Computed values

| compound | case | method | remark | bond dissociation energy (BDE) at 0 K [eV] |
|---|---|---|---|---|
| the gas-phase dissociation SnCl2Br2 → SnClBr2 + Cl | - | r2SCAN-D4//ωB97X-D3(BJ) | not checked against measurements | 3.41 |
| the gas-phase dissociation SiHBr2 → SiBr2 + H | - | CCSD(T)//ωB97X-D3(BJ) | not checked against measurements | 2.01 |
| the gas-phase dissociation COS → CS + O | - | PBE0-D3(BJ)//ωB97X-D3(BJ) | not checked against measurements | 7.21 |
| gas-phase dissociation PdCpF → PdF + Cp | - | PBE0-D3(BJ)//ωB97X-D3(BJ) | not checked against measurements; a ground state's spin is unsure | 2.28 |
| the gas-phase dissociation CF2=CFCH=CH2 → CH2CHCFCF + F | parent molecule: 1,1,2-trifluoro-1,3-butadiene | CCSD(T)//ωB97X-D3(BJ) | not checked against measurements | 5.47 |
| the gas-phase dissociation YH(vinyl)2 → YH(vinyl) + C2H3 | - | CCSD(T)//ωB97X-D3(BJ) | not checked against measurements | 3.58 |
| cleavage of the Te(SH)–H bond in gas-phase TeH(SH) | - | r2SCAN-D4//ωB97X-D3(BJ) | not checked against measurements | 2.48 |
| the gas-phase dissociation MoOF2 → MoOF + F | - | PBE0-D3(BJ)//ωB97X-D3(BJ) | not checked against measurements | 5.44 |
| cleavage of the GaH2–F bond in gas-phase GaH2F | - | ωB97M-V//ωB97X-D3(BJ) | not checked against measurements | 5.65 |
| the gas-phase dissociation SiMe(NMe2)2 → SiMe(NMe2) + NMe2 | - | PBE0-D3(BJ)//ωB97X-D3(BJ) | not checked against measurements | 2.27 |
| cleavage of the CrCl–O bond in gas-phase CrOCl | - | PBE0-D3(BJ)//ωB97X-D3(BJ) | not checked against measurements | 4.62 |
| the gas-phase dissociation GaMe2(SiMe3) → GaMe2 + SiMe3 | - | r2SCAN-D4//ωB97X-D3(BJ) | not checked against measurements | 2.74 |
| dissociation of gaseous GaH2(AsH3) into GaH2 and AsH3 | - | ωB97M-V//ωB97X-D3(BJ) | not checked against measurements | 0.28 |
| cleavage of the CF3CHFCF2–F bond in gas-phase CF3CHFCF3 | parent molecule: 1,1,1,2,3,3,3-heptafluoropropane | r2SCAN-D4//ωB97X-D3(BJ) | not checked against measurements | 5.14 |
| cleavage of the CF2OH–F bond in gas-phase CF3OH | parent molecule: trifluoromethanol | PBE0-D3(BJ)//ωB97X-D3(BJ) | not checked against measurements | 5.30 |
| gas-phase dissociation GeH3(OSiMe3) → GeH3 + OSiMe3 | - | r2SCAN-D4//ωB97X-D3(BJ) | not checked against measurements | 4.17 |